Simulation summary

HSE predicts that the (100) surface of NbGeAs (P4/nmm) (5.3 Å film) has a calculated E_g of 0.00 eV.

HISS predicts that a neutral Ni vacancy defect in Fe₅Pt₂Ni (Pbam) (32-atom host supercell) has a N(E) within ~0.4 eV of E_F of 0.256 states/eV per atom, a spin polarization near the Fermi level of -34.54 %, a net spin magnetic moment per cell of 68.61 Bohr magnetons and a largest single-site spin moment (m_max) of 3.458 Bohr magnetons.

GGA-PBEsol predicts that Mg2AgInS4 (I-42m) has a compression modulus of 60 GPa.

r²SCAN predicts that the (001) surface of TiPd2 (I4/mmm) (8.6 Å film) has a vacuum work function of 4.63 eV.

r²SCAN predicts that a neutral Ir antisite on the Ru site (site 1 of 2) in Ru₂IrCuAl₄ (P4/mmm) (pure-element reservoirs, 32-atom supercell) has a defect formation enthalpy ΔH_f of -0.79 eV.

GGA-PBEsol predicts that the WPt₅Cu₄(110) surface (P4/mmm) (t_film = 5.9 Å) has a N(E) within ~0.2 eV of E_F of 0.816 states/eV per atom.

MS0 predicts that the CaPdMnGe₂(100) surface (I-4m2) (t_film = 6.2 Å) has a magnetization M of 0.80 μB/atom.

HSE gives a neutral Cs self-interstitial in CsLiMgS₂ (I-4m2) (pure-element reservoirs, 25-atom supercell) (remark: doubtful: it includes the strain energy of another functional's geometry) a defect formation enthalpy ΔH_f of 3.76 eV.

HSE gives the CoNiCu₃Al₅(110) surface (P4mm) (t_film = 6.2 Å) (remark: doubtful) a N(E) within ~0.2 eV of E_F of 0.198 states/eV per atom and a spin polarization near the Fermi level of -13.03 %.

BEEF-vdW gives TaV₃Cu₂ (Amm2) a cell volume per atom of 14.0 Å3/atom.

SevenNet-l3i5 (machine-learned potential) predicts that the Y₅NiAu₄(110) surface (P4/mmm) (t_film = 7.5 Å) has a surface energy γ of 0.70 J m-2.

r²SCAN gives a substitutional Mn impurity at the Ti site in MAX-phase Ti₂GaN (1 out of 16) a N(E) within ~0.4 eV of E_F of 0.405 states/eV per atom, a spin polarization near the Fermi level of -1.23 %, a net spin magnetic moment per cell of 3.798 Bohr magnetons and a largest single-site spin moment (m_max) of 3.503 Bohr magnetons.

WC predicts that the ordered RbCl₀.₈I₀.₂(100) surface (I4/mmm) (t_film = 9.6 Å) has a surface energy γ of 0.22 J m-2.

r2SCAN+rVV10 gives the SrCoSi(100) surface (P4/nmm) (t_film = 3.9 Å) a N(E) within ~0.2 eV of E_F of 0.708 states/eV per atom.

GGA-PBEsol predicts that a (0001) film of Ag₄Cu (parent-cubic {111} orientation, with a thickness of about 11 Å) has a lattice parameter a of 2.822 angstrom, an average distance from each atom to its closest neighbor of 2.727 angstrom and a thickness d from the bottommost to the topmost atom of 8.967 angstrom.

GGA-PBEsol predicts that a neutral N vacancy defect (site 2 of 6) in AlB₂N₃ (Pm) (pure-element reservoirs, 48-atom supercell) has a defect formation enthalpy ΔH_f of 5.32 eV.

r²SCAN predicts that BeIn2SiN4 (I-42m) has a reciprocal of the direction-averaged inverse hole effective mass of 0.442 m_e.

HSE predicts that a sheet of GeS has a calculated maximum gap around the Fermi energy of 3.289 eV and a calculated electronic gap between occupied and empty levels of 3.289 eV.

HSE06+D3(BJ) gives a sheet of ZrSnS₂Te₂ (Pm) (N = 3 layers) a calculated E_g of 0.00 eV.

HSE gives Ga substituting for Sn in BeAg2SnS4 (I-42m) (1 in 4) a calculated maximum gap around the Fermi energy of 1.450 eV and a calculated electronic gap between occupied and empty levels of 0.000 eV.

optB86b-vdW predicts that Li2BeSiSe4 (I-4) has a calculated maximum gap around the Fermi energy of 2.704 eV and a calculated electronic gap between occupied and empty levels of 2.704 eV.

r²SCAN gives a substitutional P impurity at the Te site in NiTe (R3m) (1 out of 15) a N(E) within ~0.4 eV of E_F of 0.497 states/eV per atom.

LDA predicts that a sheet of PdSnSe4 (C2/m) (4 layers) has an electron affinity χ of 5.25 eV.

r²SCAN gives the CaCuBi(110) surface (F-43m) (t_film = 7.0 Å) an ionisation energy of 3.95 eV.